Computed values

HSE run on A15 Mo (001), 8.1 Å film finished: workfunction = 4.23 eV [experiment: Mo (Im-3m): work function = 4.5 eV (single crystal, (001) face, thermionic emission)]
optB88-vdW run on Fe3Co2Ni5 (No. 156) finished: near-Fermi-level density of states (DOS, window half-width ≈ 0.4 eV) = 1.302 states/eV per atom, spin polarisation near the Fermi level = -33.46 %, largest atomic spin magnetic moment = 2.325 μB
vdW-DF3-opt1 run on HfTa2C2 (Immm), (010) surface, 4.3 Å film finished: near-Fermi-level density of states (DOS, window half-width ≈ 0.2 eV) = 0.629 states/eV per atom
GGA-PBEsol run on SrCuMnSe3 (P21/m), neutral Mn-on-Cu antisite, 24-atom cell finished: near-Fermi-level density of states (DOS, window half-width ≈ 0.4 eV) = 0.426 states/eV per atom, spin polarisation near the Fermi level = 70.85 %, total spin moment m_s of the cell = 21.98 μB, largest atomic spin magnetic moment = 3.907 μB
GGA-PBEsol run on FePt3Ga (100) (No. 15), 8.7 Å film finished: near-Fermi-level density of states (DOS, window half-width ≈ 0.2 eV) = 0.660 states/eV per atom, spin polarisation near the Fermi level = -24.84 %, largest atomic spin magnetic moment = 3.195 μB
optB88-vdW run on MoIr3 (P63/mmc), Co substituting for Mo, 25% Co finished: near-Fermi-level density of states (DOS, window half-width ≈ 0.4 eV) = 0.804 states/eV per atom, spin polarisation near the Fermi level = -3.19 %, total spin moment m_s of the cell = 3.287 μB, largest atomic spin magnetic moment = 1.855 μB
GGA-PBEsol run on Ga2Sn2Bi (I4/mmm) finished: cell volume per atom = 24.5 Å^3/atom
LDA run on PtIn2 (Fm-3m), W substituting for Pt, 1 in 8 finished: near-Fermi-level density of states (DOS, window half-width ≈ 0.4 eV) = 0.464 states/eV per atom
rVV10 run on Sc4MoAl3 (I4/mmm) finished: near-Fermi-level density of states (DOS, window half-width ≈ 0.4 eV) = 0.705 states/eV per atom
r²SCAN run on Cs2SnCl2At2 (I4/mmm), Bi substituting for Sn, 1 in 5 (remark: doubtful) finished: substitution energy = 1.42 eV
GGA-PBEsol run on chalcopyrite GaAlAs2 (I-42d), (110) surface, 14.0 Å film finished: γ_surf = 0.77 J/m2
r2SCAN+D4 run on RbAg3Se2 (No. 164), Br_{Se} center, 1 in 12 (remark: doubtful: it includes the strain energy of another functional's geometry) finished: substitution energy = 0.78 eV